Calculated properties

Compound	System	Method	Remark	Result
Ca/Si co-substituted wurtzite AlN with cation-site fractions of 8.33% Ca and 8.33% Si	(0001) epitaxial film, biaxial strain of 0%, alloy modelled by one Al40Ca4Si4N48 SQS, spatially uniform P reversal passing through hexagonal BN-like layers	HSE06 on r2SCAN+rVV10 geometries	not checked against measurements	polarization switching barrier 463.8 meV per formula unit
EtI adsorbed on dried amorphous SiO2, with strained, exposed Si and 1.4 free OH per nm²	molecular adsorption, coverage 0.69 nm⁻²	r2SCAN+rVV10	one small patch, and a learned potential made the glass; the surface is metastable, as it has a lower form	d_min(H···I) for O-H···I hydrogen bonds donated by the surface 2.72 Å; maximum change in I–C bond length upon adsorption 0.018 Å; maximum change in C–H bond length upon adsorption 0.006 Å; largest change in C-C bond length on adsorption -0.003 Å
peroxide defect formed by hole self-trapping (charge state +2) in a-Ga2O3	averaged over sites at the valence band maximum, Fermi level at the CBM, relative to the defect-free film	r²SCAN	a learned potential made the glass; not checked against measurements, and a related check on crystals missed	E_f (q = +2) 4.38 eV
a-In–Ga–Zn–O with cation ratio In:Ga:Zn = 4:1:1	H atom (neighbours Zn at 1.70 Å (which has 4 O); nearest O at 2.25 and 2.33 Å) with the most spin in its sphere at interstitial H (charge 0; as H on metal; nearest metals Zn at 1.7 Å, In at 2.5 Å, In at 2.7 Å, Zn at 2.9 Å and In at 3.1 Å)	HSE06 on r2SCAN geometries	a learned potential made the glass; the structure isn't a minimum in HSE06; this form is never the stable one in HSE06	Ns↑ − Ns↓ in the atom's PAW sphere 0.255 electrons
a-InGaZnO4 at a low density of 5.53 g/cm³	Zn atom (bonded to 4 O at 1.89 to 1.99 Å), quenched, defect-free, sample ID 6	r2SCAN with semicore states	such values missed their lab check; a learned potential made the glass	C_Q(⁶⁷Zn) 31.1 MHz
OH* → H* + O* on Al/Ni-terminated NiAl(110)	-	optB88-vdW//rev-vdW-DF2	the same calculation in rev-vdW-DF2 missed its lab check	intrinsic activation energy of the surface step, from the adsorbed reactant 0.88 eV
gas-phase insertion WH2Cp2 + SiCl2 → WH(SiHCl2)Cp2	-	ωB97X-D3(BJ)	-	product W-H distance for the bond that was broken 3.41 Å; W-H Mayer BO (cleaved bond, product) 0.00; d(W–Si) of the new bond in the product 2.47 Å; Mayer bond order of the new W-Si bond in the product 0.95; d(Si–H) of the new bond in the product 1.49 Å; Mayer bond order of the new Si-H bond in the product 0.95
Nb_Mo–H_ad defect pair in a free-standing trigonal-prismatic (2H) MoSe2 monolayer	-	rev-vdW-DF2	the same atoms are lower as another defect; not checked against measurements	formation energy when neutral (from bcc Nb, H2 gas and bcc Mo) 0.10 eV